Calculated properties

pair of neutral Ti and Ag atoms in vacuum, lowest electronic state found, relative to the separate atoms by scalar-relativistic PBE0 (remark: not checked against measurements) => interaction energy ΔE_int at 0.6 Å 992.0 eV, interaction energy ΔE_int at 0.7 Å 557.0 eV, interaction energy ΔE_int at 0.8 Å 324.8 eV, interaction energy ΔE_int at 0.9 Å 198.0 eV, interaction energy ΔE_int at 1 Å 124.8 eV, interaction energy ΔE_int at 1.1 Å 80.10 eV
an isolated pair of neutral F and Ti atoms, lowest electronic state found, relative to the separate atoms by scalar-relativistic PBE0 (remark: not checked against measurements) => interaction energy ΔE_int at 0.9 Å 45.88 eV, interaction energy ΔE_int at 1 Å 26.97 eV, interaction energy ΔE_int at 1.1 Å 14.46 eV, interaction energy ΔE_int at 1.2 Å 6.138 eV, interaction energy ΔE_int at 1.3 Å 0.800 eV, interaction energy ΔE_int at 1.4 Å -2.438 eV
pair of neutral Sb and Xe atoms in vacuum, lowest electronic state found, relative to the separate atoms by scalar-relativistic Hartree-Fock (remark: not checked against measurements) => interaction energy ΔE_int at 3.75 Å 0.196 eV, interaction energy ΔE_int at 4 Å 0.104 eV
pair of neutral Te and Hg atoms in vacuum, lowest electronic state found, relative to the separate atoms by scalar-relativistic ωB97M-V (remark: not checked against measurements) => interaction energy ΔE_int at 2.6 Å -0.117 eV